Crystal & Symmetry & Case & Method & Remark & ΔE$_{sub}$ [eV] \\
\hline
hexagonal ZnTa$_{4}$C$_{2}$P & P-6m2, hexagonal & In dopant on a Zn site (InZn), 1 in 4 & optB88-vdW & doubtful: it includes the strain energy of another functional's geometry & 0.01 \\
rhombohedral silver sulfide iodide & R3, rhombohedral & Br dopant on an I site (BrI), 1 in 9 & PBEsol & - & -0.14 \\
cubic Ag$_{3}$PSe$_{4}$ & P-43n, cubic & Si dopant on a P site (SiP), 1 in 4 & HSE06 & doubtful: it includes the strain energy of another functional's geometry & -0.73 \\
tetragonal Ga$_{2}$AuSe$_{4}$ & P-42m, tetragonal & Fe dopant on a Ga site (FeGa), 1 in 8 & r2SCAN & - & 1.63 \\
orthorhombic AlInCu$_{2}$O$_{4}$ & Pmma, orthorhombic & Pb dopant on a Cu site (PbCu) (site 1 of 2), 1 in 8 & LDA & - & 0.85 \\
cubic boron arsenide & - & Bi dopant on an As site (BiAs), 1 in 27 & HSE06 & doubtful: it includes the strain energy of another functional's geometry & 2.70 \\
tetragonal HgCdSe$_{2}$ & I-42d, tetragonal & Bi dopant on a Se site (BiSe), 1 in 16 & r²SCAN+SOC & doubtful: it includes the strain energy of another functional's geometry & 1.93 \\
TlSe-type GaInTe$_{2}$ & - & Ge dopant on a Ga site (GeGa), 1 in 8 & PBEsol & - & 0.84 \\
MgYCu & Pbcm & Au substituting for Mg, 1 in 8 & PBEsol & - & -1.33 \\
rhombohedral Zn$_{2}$Mg$_{2}$S$_{3}$Se & R3m, rhombohedral & Cd dopant on a Zn site (CdZn) (next to 4 S), 1 in 8 & SevenNet-l3i5 (machine-learned potential) & - & 0.32 \\
triclinic BiSb$_{3}$Se$_{4}$Te$_{2}$ & P1, triclinic & Sn dopant on a Sb site (SnSb) (site 2 of 3), 1 in 9 & LDA & doubtful: it includes the strain energy of another functional's geometry & -0.21 \\
WC-type tungsten mononitride & - & Zr dopant on a W site (ZrW), 1 in 18 & PBEsol & - & -3.40 \\
tetragonal In$_{4}$PAsSb$_{2}$ & I-42m, tetragonal & Sn dopant on an In site (SnIn), 1 in 16 & r2SCAN & doubtful & 0.66 \\
cubic Ga$_{2}$In & Fd-3m, cubic & Sn dopant on a Ga site (SnGa), 1 in 16 & r2SCAN & doubtful & 0.03 \\
monoclinic Pt$_{4}$Cr & C2/m, monoclinic & Zn dopant on a Pt site (ZnPt) (site 1 of 2), 1 in 24 & r2SCAN & - & -0.96 \\
tetragonal SnIn$_{2}$CuAu$_{2}$ & P-4m2, tetragonal & Al dopant on an In site (AlIn) (4-fold site), 1 in 8 & BEEF-vdW & doubtful: it includes the strain energy of another functional's geometry & -0.37 \\
Mn5Si3-type pentavanadium trisilicide & - & Ti dopant on a vanadium site ($\mathrm{Ti_{V}}$) (15-fold site), 1 in 20 & PBEsol & - & -0.77 \\
Al6Ge5 & R-3c & Ru substituting for Al, 1 in 24 & MACE-MPA-0 (machine-learned potential) & - & 0.04 \\
Hf3S4Te2 & P3m1 & Nb substituting for Hf (site 2 of 3), 1 in 12 & rVV10 & - & 2.25 \\
Hf2Co12Si7 & P-6 & Pt substituting for Co (4-fold site), 1 in 24 & r2SCAN & - & -0.31 \\
monoclinic BiInO$_{4}$ & P2/c, monoclinic & F dopant on an O site (FO) (next to 2 Bi and 1 In), 1 in 16 & r²SCAN+rVV10 & - & -1.65 \\
K2TaRuO6 & Fm-3m & molybdenum replacing tantalum (Mo_Ta), 1-in-4 replacement & TM & not the ground state; doubtful: it includes the strain energy of another functional's geometry & 2.46 \\
monoclinic Pt$_{8}$La$_{3}$Ca & Cm, monoclinic & K dopant on a La site (KLa) (next to 1 Ca, 3 La and 12 Pt), 1 in 9 & HSE06 & - & 2.49 \\
hexagonal Ga$_{3}$Ru$_{2}$La & P6/mmm, hexagonal & Si dopant on a Ga site (SiGa), 1 in 18 & r2SCAN & - & -0.26 \\